Task: estimate the r²SCAN with HSE06 band edges result for amorphous Al₂O₃ covered by crystalline HfScN₂, with 4.5 interfacial O atoms per nm² (remark: a learned potential made the glass; doubtful).
Answer: hole barrier 3.593 eV

Q: What does r²SCAN with HSE06 band edges give for crystalline Ir3Cu on amorphous HfSiO4 with 7 O/nm² between them (remark: a learned potential made the glass; doubtful)?
A: The hole barrier is 2.354 eV.

Q: What does r²SCAN with hybrid band edges give for amorphous Hf₀.₄Si₀.₆O₂ deposited on 4H-SiC (remark: a learned potential made the glass)?
A: The hole barrier is 2.789 eV.

Task: estimate the r²SCAN with HSE06 band edges result for amorphous SiO₂ covered by Ir₃Sb (remark: a learned potential made the glass; doubtful).
Answer: hole barrier 4.545 eV

Q: What does r²SCAN with hybrid band edges give for amorphous Sr₀.₁Zn₀.₉O deposited on GaN (remark: a learned potential made the glass)?
A: The hole barrier is 0.393 eV.

Q: What does r²SCAN with HSE06 band edges give for amorphous HfSiO₄ covered by crystalline Tc₃Nb (remark: a learned potential made the glass; doubtful)?
A: The hole barrier is 4.091 eV.

Task: estimate the r²SCAN with hybrid band edges result for amorphous Zr₀.₉La₀.₁O₁.₁₉N₀.₅₁ deposited on GaN (remark: a learned potential made the glass).
Answer: hole barrier -0.196 eV

Q: What does r²SCAN with hybrid band edges give for amorphous Si₀.₆Al₀.₄O₁.₈ deposited on 4H-SiC (remark: a learned potential made the glass)?
A: The hole barrier is 3.514 eV.

Q: What does r²SCAN with HSE06 band edges give for amorphous HfO₂ covered by crystalline Mo₃ZrC₄, with 7 interfacial O atoms per nm² (remark: a learned potential made the glass; doubtful)?
A: The hole barrier is 3.422 eV.

Q: What does r²SCAN with HSE06 band edges give for amorphous HfO₂ covered by crystalline NbYC₂, with 2 interfacial O atoms per nm² (remark: a learned potential made the glass; doubtful)?
A: The hole barrier is 4.517 eV.

Task: estimate the r²SCAN with HSE06 band edges result for amorphous HfO₂ covered by AlTi (remark: a learned potential made the glass; doubtful).
Answer: hole barrier 4.267 eV

Task: estimate the r²SCAN with HSE06 band edges result for crystalline Ir3Ru on amorphous Al2O3 with 7 O/nm² between them (remark: a learned potential made the glass; doubtful).
Answer: hole barrier 2.073 eV